- BaAg(CO3)2 [No. 15]: HSE06 electronic dielectric constant 4.64, real part of the refractive index 2.15, birefringence 0.840, electronic zero-frequency reflectivity R(0) 0.134, electronic polarizability α_e 16.9 Å³ per formula unit
- AgCrZrS4 [No. 74]: r²SCAN (remark: without LO-TO splitting) highest Γ-point phonon frequency 372 cm-1